r2SCAN+rVV10//rev-vdW-DF2 run on dissociation step Si2H6(ad) → 2 SiH3(ad) on Ru(0001) initially covered with 2.5 × 10¹⁴ acac per cm², 1.59 nm² cell, acac: acetylacetonate (remark: the same calculation in rev-vdW-DF2 missed its lab check on clean surfaces' barriers) finished: reverse activation barrier from the separately adsorbed products = 0.89 eV
PBEsol run on Ru diffusion in bulk fcc Rh (remark: the same calculation in r2SCAN missed its lab check; not relaxed in its magnetic state) finished: energy of the pair of substitutional Ru and a vacancy on Rh sites above the most stable state of Ru there = 2.03 eV
ωB97M-V/SMD//B3LYP-D4 run on intermediate of the Si(OH)3-N(CH3)SiH3 + HF reaction (SiCN cluster model, Si–N cleavage, in water), 3 further explicit waters, etchant at 1 mol/L, associative path; at this point: adduct finished: Si-N Wiberg bond order (bond to the leaving group) = 0.42, intrinsic atomic orbital charge on the central Si = 1.90 e, intrinsic atomic orbital charge on the leaving N = -0.79 e, Si-F Wiberg bond order (new bond) = 0.52
DD-PBE0 on HSE06 geometries run on monoclinic Ga2O3, Li substitutional on Ga paired with a Si substitutional on Ga, charge 0, spin 1/2, on the Ga site with 4 O at a mean 1.84 Å and the Ga site with 4 O at a mean 1.84 Å, about C1 symmetry, nucleus: Si with 4 O at 1.60 to 1.67 Å, part of the defect, 4.64 Å from the atom with the most spin (remark: the isotropic part lacks core polarization) finished: isotropic ²⁹Si hyperfine coupling a = 0.10 MHz, axial ²⁹Si hyperfine coupling b (A∥ = a + 2b) = -0.13 MHz
transition-state theory on HSE06-D3(BJ)//r2SCAN+rVV10 run on otherwise clean InN(10-10), reaction C2H5* + H* → C2H6(g) (recombinative desorption) at two top atoms that face each other across a trough (In-C2H5 and N-H), 1.61 nm² cell (remark: r2SCAN+rVV10 missed its lab check on barriers) finished: log10 of the rate constant of crossing the barrier in s⁻¹ (from the start of the path, 400 °C) = 1.1, log10 of the rate constant of crossing the barrier in s⁻¹ (from the start of the path, 550 °C) = 3.2, log10 of the rate constant of crossing the barrier in s⁻¹ (from the start of the path, 700 °C) = 4.7
HSE06 on r2SCAN+rVV10 geometries run on a free-standing (112) film of 8 cation layers cut from tetragonal (P42/nmc) HfO2, indexed on a 3.6 × 3.6 × 5.2 Å cell, with 1 × (O replaced by NH) on each face per 36 Å² cell (remark: not checked against measurements; the bare film is only metastable; it may have no barrier to the lower form; only metastable) finished: energy change from the bare film (per O replaced by NH, taking up NH3 and giving off H2O, negative if favorable) = 0.607 eV
r2SCAN on HSE06 geometries run on ZnO, vanadium substitutional on Zn, charge +1, spin 1, about C3v symmetry, nucleus: O with 4 Zn at 1.96 to 1.98 Å, 3.8 Å from the atom with the most spin, mean of 6 alike (remark: in a test radical the isotropic part was over 25% off the all-electron value) finished: isotropic ¹⁷O hyperfine coupling a = -0.44 MHz, axial ¹⁷O hyperfine coupling b (A∥ = a + 2b) = -0.16 MHz
TASK run on C vacancy near the interface of nitrided SiO2 on the polar faces of 4H-SiC, 3.2 Å into the 4H-SiC from interface 2, the C face, (000-1), of 4H-SiC against nitrided SiO2, at a site bonded to 4 Si (remark: one site in one model; includes a wider rearrangement of the stack; the carrier is trapped on other atoms nearby; involves a charge that breaks a bond of the interface's own; the same calculation in HSE06 missed its lab check) finished: effective correlation energy U (charge 0) = 1.43 eV, effective correlation energy U (charge -1) = 0.59 eV
r2SCAN+rVV10 run on clean TiN(100) slab, Ru atom (bonded to 8 C) of intact adsorbed RuCpEt(CO)2, adsorbed at a surface density of 0.86 × 10¹⁴ per cm² finished: shortest bond length Ru-C = 1.86 Å, longest bond length Ru-C = 2.32 Å, height above the adsorbate-free surface's top heavy atom = 3.2 Å
r2SCAN+rVV10 on rev-vdW-DF2 geometries run on clean gold (111) surface, ordered monolayer of the amine C8H19N (R-NH2 → RNH2*, R = octyl), molecular coverage 5.49 nm⁻², 2 per periodic cell (remark: not checked against measurements; without the herringbone reconstruction; not every molecule is bonded to the surface) finished: reaction energy per molecule (from the uncoated surface and the gas, negative if favourable) = -1.29 eV
r2SCAN+rVV10 run on C2H5OH* on an otherwise adsorbate-free Nb(110) facet, intact molecule, surface coverage 0.81 nm^-2 (remark: at best metastable, as a reacted form is lower in r2SCAN+rVV10) finished: shortest bond from adsorbate O to surface Nb = 2.39 Å, largest change in C-O bond length on adsorption = 0.050 Å, largest change in O-H bond length on adsorption = 0.015 Å
r2SCAN+rVV10 run on Si(111), with one CH3 on each top Si atom, O atom (in HO2Ru; bonded to Ru) of reacted RuO4 (split into HORu (with H from the slab, on C) and 3 × O (on Si)), coverage 0.87 per nm² (remark: other products may be lower) finished: bond length O-Ru = 1.67 Å, height above the adsorbate-free surface's top heavy atom = 1.8 Å
DD-r2SCAN + one-dimensional multiphonon theory with HSE06 coupling run on 4H-SiC (P63mc), As on Si's site next to a vacancy of Si, on the quasi-cubic site of Si and the quasi-cubic site of Si, net spin 2 μB at charge -1 and 1 μB at charge -2 (remark: the spin is unsure; from an extrapolated curve; such values missed their lab check badly, and real capture can be far faster) finished: direct multiphonon capture cross-section at 300 K (electron capture at charge -1) = 4.8e-21 cm²
HSE06 on r2SCAN geometries run on amorphous In-Ga-O with In:Ga = 2:1, In atom (bonded to 5 O; 3.57 Å from the defect) at an O vacancy holding two H (charge +2; as one H on metal and a hydroxyl; the missing O was bonded to 2 In and 1 Ga; nearest metals Ga at 1.9 Å, In at 2.2 Å, In at 2.2 Å, In at 3.4 Å and In at 3.7 Å) (remark: such values missed their lab check, which had only other elements; a learned potential made the glass) finished: quadrupole coupling C_Q of ¹¹⁵In = -186 MHz
ωB97M-V//ωB97X-D3(BJ) run on gas-phase dissociation LaPhCl2⁻ (rearranged) → LaCl2 + Ph⁻ (remark: not checked against measurements) finished: dissociation energy at 0 K = 3.43 eV
ωB97X-D3(BJ) run on transition state of the gas-phase abstraction Rh(EtCp)(cod) + OH → Rh(cyclo[C(CHCH3)CHCHCHCH])(cod) + H2O, doublet path; cod: 1,5-cyclooctadiene finished: C-H distance (breaking bond) = 1.34 Å, C-H Mayer bond order (breaking bond) = 0.54, O-H distance (forming bond) = 1.27 Å, O-H Mayer bond order (forming bond) = 0.43
r2SCAN on r2SCAN+rVV10 geometries run on bare (0001)-oriented slab of hexagonal La2O3, surface O atom (bonded to O and 3 La; 1.4 Å below the adsorbate-free surface's top heavy atom) beside reacted ClF3 (split into ClF (on La) and 2 × F (on La)), adsorbed at a surface density of 0.83 × 10¹⁴ per cm² (remark: other products may be lower; a little less sure, as it converged slowly) finished: Bader charge of O (with the core hole, counting its charge) = -0.46 e
rev-vdW-DF2 run on a single S adatom on monolayer WS2 (remark: not checked against measurements) finished: adsorption energy from the free atom (negative if bound) = -1.957 eV
r2SCAN run on low-density amorphous InGaZnO4 (5.53 g/cm³), O atom (bonded to 3 In; 2.94 Å from the defect) at an O vacancy with one H 3.2 Å away (charge -1; as H on metal; the missing O was bonded to 3 In and 1 Ga; the metals nearest to the vacant site are Zn at 1.4 Å, In at 1.8 Å, In at 2.3 Å, Ga at 3.0 Å and Ga at 3.5 Å) (remark: such values missed their lab check; a learned potential made the glass; metals trap two of the electrons, and in HSE06 such forms are almost never as stable as charge +1; includes a lasting rearrangement of the glass) finished: quadrupole coupling C_Q of ¹⁷O = 5.13 MHz, field-gradient asymmetry η = 0.63
r2SCAN+rVV10//rev-vdW-DF2 run on H2O(ads) → OH(ads) + H(ads) on Al/Cu-terminated θ-CuAl2(101) (remark: not checked against measurements) finished: reaction energy (each species adsorbed separately) = -1.12 eV
ωB97M-V//ωB97X-D3(BJ) run on gaseous Re(N(CH3)2)F5 finished: ground-state spin multiplicity = 2
RPBE//r2SCAN+rVV10 run on amorphous Si2N2O surface bearing 1.7 NH2 groups, 3.4 OH groups and 3.4 NH groups per square nanometer, etch step (*NH)2(*O)SiF + HF(g) + H2O(g) → (*NH)2SiF2 + *OH + H2O(g) (HF breaking the Si-O back bond, with H2O as the proton's relay), at the Si initially coordinated to one F (1.59 Å), one O (1.64 Å) and two N (1.69, 1.71 Å), cleavage of its 1.64 Å bond, 1.18 nm² surface cell (remark: r2SCAN+rVV10 missed its lab check on barriers; a lower path may exist; a proton is already shared or passed in the adsorbed state; its edge-sharing tetrahedra may be unusually reactive; one patch of a glass that a learned potential made; one site of one small amorphous model; the surface is metastable, as it has a lower form) finished: activation barrier (from the adsorbed state) = 2.57 eV
r2SCAN molecular dynamics run on aluminum (110) (clean starting surface, added chlorine coverage 6.7 nm⁻²), recoil ejection of Cl from the surface, T = 0 K, cell area A = 0.90 nm², E_recoil = 4.793 eV, outward and ⊥ surface, outermost Cl bound to 1 surface Al, single trajectory finished: force pulling the Cl back (at 10.3 fs) = 2.13 eV/Å, force pulling the Cl back (at 22.6 fs) = 1.85 eV/Å, force pulling the Cl back (at 37.05 fs) = 1.41 eV/Å, force pulling the Cl back (at 51.19 fs) = 1.04 eV/Å, force pulling the Cl back (at 71.23 fs) = 0.78 eV/Å, force pulling the Cl back (at 94.31 fs) = 0.33 eV/Å
HISS run on O vacancy near the interface of the (001) face of monoclinic HfO2 on amorphous SiO2, at a depth of 5.9 Å in monoclinic HfO2 from interface 1 (remark: one site in one model; the same calculation in HSE06 missed its lab check) finished: transition level above valence band of monoclinic HfO2 (+2/+1) = 4.14 eV, transition level above valence band of monoclinic HfO2 (+1/0) = 4.69 eV, transition level above valence band of monoclinic HfO2 (0/-1) = 6.19 eV, transition level above valence band of monoclinic HfO2 (-1/-2) = 6.38 eV